r²SCAN run on CaRhAsO6 [P-31c] finished: abs(CQ) for O = 4.91 MHz, highest nuclear quadrupole resonance frequency of oxygen = 1.31 MHz
r²SCAN run on monoclinic RbGaBP₂O₈(OH) [P2₁/c] finished: abs(CQ) for Ga = 10.8 MHz, highest nuclear quadrupole resonance frequency of gallium = 5.52 MHz, Vzz at the H nucleus = 4.33 ×10²¹ V/m², η of the EFG at H = 0.07, abs(CQ) for H = 0.299 MHz, highest nuclear quadrupole resonance frequency of hydrogen = 0.229 MHz